| Compound | Symmetry | Functional | Elastic constant C44 [GPa] | Poisson's ratio (Hill average) | Longitudinal speed of sound in a polycrystal [km/s] | Transverse speed of sound in a polycrystal [km/s] | Elastic Debye temperature [K] |
|---|---|---|---|---|---|---|---|
| MgZr2Ti | P4/mmm | EAM (force field) | 51.54 | 0.354 | 5.398 | 2.563 | 310.4 |